First-principles data

olivine MnFeSiO4, at 600 kelvin / r²SCAN+U / lattice thermal conductivity κL 2.2 W/m-K / lattice contribution to thermal conductivity in the isotopically pure limit 2.2 W/m-K / lattice thermal conductivity of a polycrystal with 100 nm grains 2.0 W/m-K / phonon thermal diffusivity 0.67 mm²/s / CV 3.32 MJ/(m³ K) / heat-capacity-weighted anharmonic linewidth (% of frequency) 6.7
rhombohedral CuGeAsS in No. 160, at 300 kelvin / r2SCAN meta-GGA / phononic part of the thermal conductivity for heat flow along the crystallographic a axis 15 W/m-K / lattice contribution to the b-axis thermal conductivity 15 W/m-K / lattice thermal conductivity along the c axis 13 W/m-K